crystal	theory	remark	silicon-iodine distance in the activated complex (bond being broken) [angstrom]	rigid-slab imaginary frequency at the first-order saddle point, given as a positive number [1/cm]	net Bader charge of the adsorbate at the transition state [e]	ZPE correction to Ea,fwd [eV]
splitting of chemisorbed SiBrI2 into adsorbed SiBrI and an iodine adatom on Si-terminated Mo5Si3(110)	rev-vdW-DF2	the saddle is mainly another motion than the bond's breaking; further bonds break past the saddle	2.99	101	-0.66	-0.01